crystal	system	theory	remark	core-level In 3d binding-energy shift (relative to its element's mean in the defect-free film) [eV]
am-InGaZnO4	In atom (neighbours O at 2.03, 2.09, 2.11, 2.22 and 2.26 Å; nearest metal Zn at 3.07 Å; 2.07 Å from the defect) at an O vacancy (charge +2; the missing O was bonded to 3 In; nearest metals In at 2.1 Å, In at 2.2 Å, In at 2.2 Å, Zn at 3.0 Å and In at 3.2 Å)	LAK ΔSCF on r2SCAN geometries	not checked against measurements; a learned potential made the glass; without the cell's charged background, about 0.2 eV higher per unit of positive charge	0.27